Computed values

Calculations on Ag vacancy in Ag2SiSe3 (P21/c) (site 4e at 0.27 0.54 0.76) with DFT-HSE06 yield a transition level above valence band (0/-1) of 0.13 eV and a transition level below conduction band (0/-1) of 1.55 eV. With r²SCAN+rVV10 with HSE06 band edges, we obtain for a zirconium atom occupying a scandium lattice site (ZrSc) in Rb2YScTe4 (P2/m, no. 10) a transition level above valence band (+1/0) of 1.15 eV, a transition level below conduction band (+1/0) of 0.62 eV, a transition level above valence band (0/-1) of 1.68 eV and a transition level below conduction band (0/-1) of 0.08 eV. Calculations on a silicon–yttrium defect pair (SiHf–YHf) in zircon-type hafnium silicate with DFT-r2SCAN (remark: the host may rearrange around Si_Hf–Y_Hf(+1)) yield a transition level above valence band (+1/0) of -0.01 eV. Calculations on an indium atom occupying a tin lattice site (InSn) in foordite tin niobate with DD-RSH-CAM yield a transition level above valence band (+1/0) of 1.18 eV, a transition level below conduction band (+1/0) of 1.65 eV, a transition level above valence band (0/-1) of 1.53 eV and a transition level below conduction band (0/-1) of 1.30 eV. With r²SCAN with HSE06 band edges, we obtain for an aluminum atom occupying a magnesium lattice site (AlMg) in Mg6TiO8 (Fm-3m, no. 225) a transition level above valence band (+1/0) of 4.66 eV and a transition level below conduction band (+1/0) of 0.81 eV. With PBE0, we obtain for a carbon–nitrogen defect pair (CO–NO) in β-gallium oxide a transition level above valence band (+3/+1) of 2.80 eV and a transition level above valence band (+1/-1) of 3.09 eV. With r²SCAN with HSE06 band edges, we obtain for La on Y's site in cubic Y2O3 (Ia-3) (site 8a at 0 0 0) a transition level above valence band (0/-1) of 5.29 eV and a transition level below conduction band (0/-1) of 0.36 eV. With DD-RSH-CAM, we obtain for Te vacancy in HgBeTe2 (I-42d) a transition level above valence band (+2/0) of 0.58 eV, a transition level below conduction band (+2/0) of 1.54 eV, a transition level above valence band (0/-2) of 1.16 eV and a transition level below conduction band (0/-2) of 0.96 eV. Calculations on O vacancy in Rb2In2(Te4O10)(TeO3)2 (P-1) (site 2i at 0.27 0.89 0.15) with r²SCAN with HSE06 band edges (remark: further charges may be stable) yield a transition level above valence band (+2/+1) of 1.89 eV, a transition level below conduction band (+2/+1) of 2.42 eV, a transition level above valence band (+1/0) of 2.21 eV and a transition level below conduction band (+1/0) of 2.09 eV. Calculations on Mg vacancy in Mg2ZnO3 (P-3m1) with r²SCAN with HSE06 band edges yield a transition level above valence band (-1/-2) of 1.29 eV and a transition level below conduction band (-1/-2) of 3.68 eV. Calculations on the selenium vacancy (VSe) in 1T-hafnium diselenide with DD-RSH-CAM (remark: further charges may be stable) yield a transition level above valence band (+2/+1) of 1.20 eV, a transition level below conduction band (+2/+1) of 0.05 eV, a transition level above valence band (+1/0) of 1.24 eV and a transition level below conduction band (+1/0) of 0.01 eV. With r²SCAN with HSE06 band edges, we obtain for an iron atom occupying an antimony lattice site (FeSb) in CdSbS2Cl (Pnma, no. 62) (remark: further charges may be stable) a transition level above valence band (+2/+1) of 0.19 eV, a transition level below conduction band (+2/+1) of 2.21 eV, a transition level above valence band (+1/0) of 0.22 eV, a transition level below conduction band (+1/0) of 2.19 eV, a transition level above valence band (0/-1) of 1.27 eV and a transition level below conduction band (0/-1) of 1.14 eV. Calculations on a fluorine atom occupying a selenium lattice site (FSe) in CuTiPSe5 (P-1, no. 2) (site 2i at 0.28 0.44 0.67) with r²SCAN+rVV10 with HSE06 band edges yield a transition level above valence band (+1/0) of 0.41 eV, a transition level below conduction band (+1/0) of 0.52 eV, a transition level above valence band (0/-1) of 0.64 eV and a transition level below conduction band (0/-1) of 0.29 eV. Calculations on an indium atom occupying a hafnium lattice site (InHf) in monoclinic hafnium oxide (P2_1/c, no. 14) with DFT-r2SCAN yield a transition level above valence band (0/-1) of 0.09 eV. With DFT-HSE06, we obtain for an arsenic atom occupying a sulfur lattice site (AsS) in lithium hexathiohypodiphosphate (P-3m1, no. 164) (site 6i at 0.23 0.77 0.24) a transition level above valence band (0/-1) of 1.77 eV and a transition level below conduction band (0/-1) of 1.95 eV. Calculations on the hafnium vacancy (VHf) in Hf3O3N2 (Cm, no. 8) (site 2a at 0.06 0 0.69) with r²SCAN with HSE06 band edges yield a transition level above valence band (+2/+1) of 1.16 eV, a transition level below conduction band (+2/+1) of 3.38 eV, a transition level above valence band (-3/-4) of 1.92 eV and a transition level below conduction band (-3/-4) of 2.62 eV.